monoclinic KNaSb₂O₄ [C2] by r2SCAN => electron density of states mass 0.81 m_e, effective density of conduction states at 300 K 1.8e+19 per cm³, distance to the next conduction band 1.44 eV, hole mass 2.2 m_e, hole density of states mass 3.8 m_e, effective density of valence states at 300 K 1.8e+20 per cm³
monoclinic NaCr(SO₄)₂ [C2/m] by r²SCAN+U => electron density of states mass 15 m_e, effective density of conduction states at 300 K 1.5e+21 per cm³, distance to the next conduction band of its spin 0.07 eV, hole mass 7.7 m_e, hole density of states mass 9.2 m_e, effective density of valence states at 300 K 7e+20 per cm³